Computed values

DFT-PBEsol gives (Zn, Mo)-codoped w-GaN with Zn on 12.5% and Mo on 4.17% of cation sites (stress-free, Ga<sub>40</sub>Zn<sub>6</sub>Mo<sub>2</sub>N<sub>48</sub> SQS supercell, one configuration) (remark: not checked against measurements; the gap is narrow, which makes responses unsure) an open-circuit LA velocity along c, v<sub>L</sub>^D of 7.42 km/s.